α-cristobalite SiO2(101) surface with 4.9 single silanol groups per nm², band of the antisymmetric Al-O stretch of OH bonded to Al (one mode per cell) at the reacting site before the step Al-O-H* + HfCl4 → Al-O-HfCl3* + HCl (earlier: AlMe3 monomer binds at O-H and loses Me as CH4, then H2O replaces the grafted group's Me with OH, releasing CH4 (twice)), supercell cross-section 1.6 nm²
functional: GGA-PBEsol
remark: not checked against measurements
IR band intensity per simulation cell (electric field along the surface normal): 14 km/mol

clean, 2×1-reconstructed (001) face of silicon, band of the scissor of GeH2 bonded to Ge (mixed with the scissor of GeH2 bonded to two Ge; one mode per cell) at the reacting site after the step Ge2H6(g) → Ge2H5* + H* (at the two atoms of one dimer (bare Si and bare Ge)), supercell cross-section 2.4 nm²
functional: r2SCAN+rVV10
remark: not checked against measurements; the product may have lower forms
IR band intensity per simulation cell (electric field along the surface normal): 2.1 km/mol